{"compound": "rutile TiO2", "system": "Pd-on-Ti substitution, μ_tot(q = 0) = 0 μB, μ_tot(q = -1) = 1 μB", "method": "r²SCAN", "remark": "depends on the cell's size; such values missed their lab check", "energy released on relaxing charge state 0 from the equilibrium geometry of charge state -1 to its own [eV]": 0.77, "S (q = 0, from the q = -1 geometry)": 16, "ħΩ (charge 0, 0/-1 configuration coordinate) [meV]": 40, "energy released on relaxing charge state -1 from the equilibrium geometry of charge state 0 to its own [eV]": 0.69, "S (q = -1, from the q = 0 geometry)": 14, "ħΩ (charge -1, 0/-1 configuration coordinate) [meV]": 37}
{"compound": "first intermediate in the cleavage of the Ti–O bond of the TiO2 cluster model Ti(OH)2F-OTi(OH)3 by H3PO4 in aqueous solution", "system": "3 further explicit waters, etchant at 1 mol/L, a path on which the metal first binds the new group; at this point: with the bond whole and a new group other than water on the metal", "method": "ωB97M-V/SMD//B3LYP-D4", "Ti–O(leaving group) Wiberg bond index": 1.01}
{"compound": "dimerized Si0.5Ge0.5(100)-(2×1) with all dimer atoms singly capped by hydrogen", "system": "etch step (*Ge)SiH3 + *Ge-H → *Ge + *Ge + SiH4(g) (SiH4 leaving, with a neighbour's H; once the site has reacted with 2 H2), initial d(Si-H) = 1.48, 1.48, 1.49 Å and d(Si-Ge) = 2.39 Å at the reacting Si, 2.39 Å bond broken, cell area 1.22 nm²", "method": "HSE06-D3(BJ)//r2SCAN+rVV10", "remark": "its k-points omit Γ, so the gap may be too wide; may include the relief of strain in an etched pit; one random arrangement of the alloy", "theoretical thin-slab band gap including surface states after the reaction step and removal of any gaseous product [eV]": 1.06, "slab HOMO energy vs. vacuum after reaction, with any gas-phase product removed [eV]": -5.34, "lowest unoccupied energy level of the slab relative to vacuum after the reaction step and removal of any gaseous product [eV]": -4.28}
{"compound": "m-HfO2", "system": "complex of a C-on-O substitution and an Y-on-Hf substitution, charge +2, spin 1/2, on the O site with 3 Hf at a mean 2.08 Å, about C1 symmetry, nucleus: Hf with 6 O at 2.06 to 2.22 Å and 1 C at 2.30 Å, 2.3 Å from the atom with the most spin", "method": "PBEsol on HSE06 geometries", "remark": "the isotropic part lacks core polarization", "isotropic hyperfine coupling constant of ¹⁷⁷Hf [MHz]": 32.5, "dipolar ¹⁷⁷Hf hyperfine coupling constant T (A∥ = a_iso + 2T) [MHz]": 11.1}
{"compound": "α-Al2O3", "space_group": "R-3c", "system": "Re-on-Al substitution, μ_tot(q = +3) = 1 μB, μ_tot(q = +2) = 2 μB", "method": "DD-r2SCAN", "remark": "such values missed their lab check", "vertical photoluminescence energy for electron capture at charge +3 [eV]": 7.05, "E_opt (vertical), electron photoionization to the conduction band from charge +2 [eV]": 9.53, "vertical emission energy for radiative hole capture at charge state +2 [eV]": 0.62, "vertical hole photoionization energy of the defect in charge state +3 [eV]": 3.10}
{"compound": "rhombohedral LaAlO3", "space_group": "R-3c", "system": "P in an interstitial position", "method": "HSE06", "remark": "a lower state may be missing; r2SCAN misplaces the host's 4f levels; the host's gap may be too narrow; this method missed its lab check", "(3+/+) defect level above the top of the valence band [eV]": 3.09, "(3+/+) defect level below the bottom of the conduction band [eV]": 2.39, "(+/-) defect level above the top of the valence band [eV]": 3.74, "(+/-) defect level below the bottom of the conduction band [eV]": 1.74}
{"compound": "Si(100)-2×1 slab with the dangling bond of every dimer atom saturated by one H", "system": "reaction Si-H* + Ta(NtBu)(NEt2)3 → Si-Ta(NtBu)(NEt2)2* + HNEt2 (ligand exchange on a hydrogen-ended surface), 1.18 nm² supercell", "method": "RPBE//r2SCAN+rVV10", "remark": "not checked against measurements", "overall Ea (max. rise from any state to a later state, incl. desorption) [eV]": 1.95}
{"compound": "vapor-phase silylation Pt(acac)2 + SiH2Cl2 → Pt(SiHCl2)(acac) + Hacac", "system": "Hacac: acetylacetone (enol), acac: acetylacetonate", "method": "PW6B95-D3(BJ)//ωB97X-D3(BJ)", "remark": "not checked against measurements", "TS enthalpy at 298 K relative to separated reactants (singlet pathway, step 1 of 2) [kJ mol⁻¹]": 101.5}